DFT results

crystal & symmetry & system & method & remark & result & experimental value \\
\hline
half-Heusler HoNiBi(110) & - & 4.5 Å thick film & PBEsol & - & average nearest-neighbor distance 2.547 Å; slab thickness between the outermost nuclei 2.414 Å & - \\
InGaNAs(11$\bar{2}$0) & R3m & 7.4 Å thick film & LDA & - & electron affinity (EA) 4.62 eV & - \\
RbZnAuTe$_2$ & Cmme & - & BLYP+D3(BJ) & - & hole effective mass (harmonic mean over directions) 0.590 m₀ & - \\
MoPtNi2 & I4/mmm & (100) surface, 7.5 Å film & LDA & - & electronic density of states near the Fermi level (within about 0.2 eV) 0.892 states/eV per atom & - \\
MoRuAl$_4$(010) & Cmmm & 16.9 Å thick film & PBEsol & - & electronic density of states near the Fermi level (within about 0.2 eV) 0.638 states/eV per atom & - \\
Hf3TiSe8 & R-3m & - & r2SCAN+D3(BJ) & - & average volume per atom 24.9 A^3/atom & - \\
Sc$_3$In$_7$ & P$\bar{1}$ & Sc-site Zr (Zr$_\text{Sc}$) (next to 10 In and 2 Sc), site fraction 1/9 & PET-MAD-S 1.6 (machine-learned potential) & - & energy of substitution 0.18 eV & - \\
MgPtPdAu & Pmmm & - & MGGAC & - & electronic density of states near the Fermi level (within about 0.4 eV) 0.480 states/eV per atom & - \\
galena (PbS) & Fm-3m & Ag substituting for Pb, 1 in 16 & HSE06 & - & theoretical largest E$_g$ near the Fermi energy 0.625 eV; theoretical highest occupied to lowest unoccupied eigenvalue gap 0.000 eV & undoped PbS (NaCl type, Fm-3m): band gap = 0.42 eV (300 K, direct) \\
Mg4YPt5 & P4/mmm & - & HSE06 & - & electronic density of states near the Fermi level (within about 0.2 eV) 0.192 states/eV per atom & - \\
YbPb$_3$(111) & Pm$\bar{3}$m & 11.1 Å thick film & TM & 4f levels left out & theoretical electronic band gap 0.00 eV & bulk YbPb3 (L1_2, Pm-3m): band gap = 0 eV (a metal, no gap) \\
Fe$_2$AgS$_3$ & Cmce & Ag-site Cd (Cd$_\text{Ag}$), site fraction 1/4 & PBEsol & - & energy of substitution -0.34 eV & - \\